r²SCAN run on Ga3CuBa2 (Pmm2) finished: incompressibility = 41 GPa
r2SCAN+rVV10 run on AlPS4 (P21/c) finished: incompressibility = 17 GPa
r²SCAN run on Ni9LaSi2 (I41/amd) finished: incompressibility = 179 GPa
r²SCAN run on VPd (P4/mmm) finished: incompressibility = 146 GPa